bare Mo(110), reaction MoCl5 → MoCl4* + Cl* at a full inhibitor layer of (dimethylamino)dimethyl(3,3,3-trifluoropropyl)silane (bound by SiMe2(C2H4CF3)(NMe2) → SiC7H15NF3* + ½ H2; 2.0 per nm²), 1.54 nm² cell, gas at 10 Pa
functional: transition-state theory on optB88-vdW//r2SCAN+rVV10
remark: not checked against measurements; from a constrained structure, not a true saddle; the adsorbed precursor is ionized, so this holds only at about one per cell; the top may be a constrained point on the way into the layer; with estimated vibrations
log10(k/s⁻¹) from the adsorbed state at 400 °C: 4.4

clean (110) facet of W, reaction [C6H13F3NSi]* + Hf(NMe2)4 → NMe2* + [C6H13F3NSi]Hf(NMe2)3* (Hf(NMe2)4 = tetrakis(dimethylamido)hafnium) at a full inhibitor layer of (dimethylamino)dimethyl(3,3,3-trifluoropropyl)silane (bound by SiMe2(C2H4CF3)(NMe2) → SiC6H13NF3* + CH3*; 1.3 per nm²), 1.48 nm² supercell, gas pressure 10 Pa
functional: transition-state theory on rev-vdW-DF2//r2SCAN+rVV10
remark: not checked against measurements; an unconfirmed saddle; the reference layer relaxed to a lower form; with estimated vibrations
log10(k/s⁻¹) from the adsorbed state at 250 °C: -15.2

bare amorphous HfO2 substrate, reaction [C6H6N]* + Ru(tmm)(CO)3 → [C6H6N]Ru(tmm)(CO)2* + CO (Ru(tmm)(CO)3 = tricarbonyl(trimethylenemethane)ruthenium) at a full inhibitor layer of aniline (bound by aniline → C6H6N* + H*; 1.7 per nm²), 1.19 nm² supercell, gas pressure 10 Pa
functional: transition-state theory on optB88-vdW//r2SCAN+rVV10
remark: not checked against measurements; an unconfirmed saddle; one patch of a glass that a learned potential made; with estimated vibrations
log10(k/s⁻¹) from the adsorbed state at 250 °C: -7.8

amorphous WO3 with 4.1 OH per nm² (a model of tungsten's native oxide), reaction [C2H5O]* + MoCl5 → Cl* + [C2H5O]MoCl4 at a full inhibitor layer of ethanol (bound by EtOH + OH* → C2H5O* + H2O; 3.4 per nm²), 1.46 nm² cell, gas at 10 Pa
functional: transition-state theory on rev-vdW-DF2//r2SCAN+rVV10
remark: not checked against measurements; a higher saddle may lie on the way; an unconfirmed saddle; one patch of a glass that a learned potential made; with estimated vibrations
log10(k/s⁻¹) from the adsorbed state at 400 °C: -0.7

clean (0001) facet of Ru, reaction HfCp2Me2 → Hf(C5H5)Me2* + C5H5* (HfCp2Me2 = bis(cyclopentadienyl)dimethylhafnium) at a full inhibitor layer of butanethiol (bound by BuSH → C4H9S* + ½ H2; 5.7 per nm²), 1.57 nm² supercell, gas pressure 10 Pa
functional: transition-state theory on optB88-vdW//r2SCAN+rVV10
remark: not checked against measurements; a surface atom is drawn up, over an unknown barrier; from a constrained structure, not a true saddle; with estimated vibrations
log10(k/s⁻¹) from the adsorbed state at 250 °C: -48.4

bare amorphous Al2O3, reaction SiMe3(NMe2) → SiC4H12N* + CH3* (SiMe3(NMe2) = (dimethylamino)trimethylsilane), 1.11 nm² cell, gas at 10 Pa
functional: transition-state theory on optB88-vdW//r2SCAN+rVV10
remark: r2SCAN+rVV10 missed its lab check on sticking probabilities; one patch of a glass that a learned potential made
log10(k/s⁻¹) from the adsorbed state at 250 °C: 2.0
log10 kr (reverse reaction, kr in s⁻¹) at 250 °C: -2.8
log10 of the forward turnover frequency in s⁻¹ at 250 °C, neglecting the reverse reaction: 2.0

amorphous TiO2 with 4.1 OH per nm², reaction O-[C5H13O2Si]* + HfCl4 → O-HfCl3* + [C5H13O2Si]Cl* at a full inhibitor layer of trimethoxy(propyl)silane (bound by Si(nPr)(OMe)3 + H* → SiC5H13O2* + CH4O; 2.0 per nm²), 1.46 nm² cell, gas at 10 Pa
functional: transition-state theory on HSE06-D3(BJ)//r2SCAN+rVV10
remark: not checked against measurements; from a constrained structure, not a true saddle; one patch of a glass that a learned potential made; the top may be a constrained point on the way into the layer; with estimated vibrations
log10(k/s⁻¹) from the adsorbed state at 250 °C: 4.1

clean (0001) facet of Co, reaction [C4H9S]* + CoCp2 → C5H5* + [C4H9S]Co(C5H5) (CoCp2 = bis(cyclopentadienyl)cobalt) at a full inhibitor layer of butanethiol (bound by BuSH → C4H9S* + ½ H2; 6.1 per nm²), less one molecule per cell,, 1.47 nm² supercell, gas pressure 10 Pa
functional: transition-state theory on optB88-vdW//r2SCAN+rVV10
remark: not checked against measurements; a structure isn't fully relaxed; an inhibitor lifts off the surface, over an unknown barrier; from a constrained structure, not a true saddle; its electronic state is in doubt; with estimated vibrations
log10(k/s⁻¹) from the adsorbed state at 250 °C: -13.4

(NH2 + H)/Si(100)-(2×1) (1 NH2 and 1 H per dimer, all NH2 on the same side of the row), reaction MoCl5 → MoCl5* (in which the surface's Si-Si bond parts), 1.18 nm² supercell, gas pressure 10 Pa
functional: transition-state theory on HSE06-D3(BJ)//r2SCAN+rVV10
remark: r2SCAN+rVV10 missed its lab check on sticking probabilities; includes a rearrangement of the surface; its electronic state is in doubt; the adsorbed molecule has a nearly broken bond; with estimated vibrations
log10(k/s⁻¹) from the adsorbed state at 250 °C: -7.3

amorphous Si2N2O with 1.7 NH2, 3.4 OH and 3.4 NH per nm², reaction N-H* + Ru(PhEt)(Et-chd) → N-Ru(Et-chd)(PhEt·H)* (Ru(PhEt)(Et-chd) = (1-ethyl-1,4-cyclohexadiene)(ethylbenzene)ruthenium), 1.18 nm² cell, gas at 10 Pa
functional: transition-state theory on optB88-vdW//r2SCAN+rVV10
remark: r2SCAN+rVV10 missed its lab check on sticking probabilities; a lower path may exist; crowded by its periodic images; its edge-sharing tetrahedra may be unusually reactive; one patch of a glass that a learned potential made; the slab has a lower form; with estimated vibrations
log10(k/s⁻¹) from the adsorbed state at 250 °C: -6.2

Ge(100)-(2×1):H with one H per dimer atom, reaction MoCl5 → MoCl4* + Cl*, 1.28 nm² supercell, gas pressure 10 Pa
functional: transition-state theory on HSE06-D3(BJ)//r2SCAN+rVV10
remark: r2SCAN+rVV10 missed its lab check on sticking probabilities; a lower path may exist; an electron probably moves on adsorption; its electronic state is in doubt; with estimated vibrations
log10(k/s⁻¹) from the adsorbed state at 250 °C: 4.8

a-Si3N4 slab terminated by NH2 (4.3 nm⁻²) and NH (4.3 nm⁻²), reaction N-[C6H12BO2]* + HfCl4 → N-HfCl3* + [C6H12BO2]Cl at a full inhibitor layer of pinacolborane (bound by HBpin + H* → BC6H12O2* + H2; 1.7 per nm²), 1.16 nm² supercell, gas pressure 10 Pa
functional: transition-state theory on optB88-vdW//r2SCAN+rVV10
remark: not checked against measurements; an unconfirmed saddle; its edge-sharing tetrahedra may be unusually reactive; one patch of a glass that a learned potential made; the slab has a lower form; with estimated vibrations
log10(k/s⁻¹) from the adsorbed state at 250 °C: -3.6